Calculated properties

## thermal Ir ALD (Ir(C<sub>2</sub>H<sub>4</sub>)<sub>2</sub>(acac) + SiH<sub>4</sub>) on Ir(211), doses: 10 Pa for 2 s then 100 Pa for 10 s, with 5 s purges, acac: acetylacetonate
a mean-field microkinetic model on r2SCAN+rVV10//rev-vdW-DF2 (worse than guessing on published processes) results
remark: this model missed its lab check; every site acts as a step edge in the model; the model has no sink for the precursor's carbon, so any that stays limits growth; no growth of Ir, with solid SiC favoured; that may be false, as this functional puts deposition too far uphill
net growth per cycle (GPC) of Ir at 100 °C: 0.00 atoms/nm²
net growth per cycle (GPC) of Ir at 200 °C: 0.00 atoms/nm²
net growth per cycle (GPC) of Ir at 300 °C: 0.00 atoms/nm²
net growth per cycle (GPC) of Ir at 400 °C: 0.00 atoms/nm²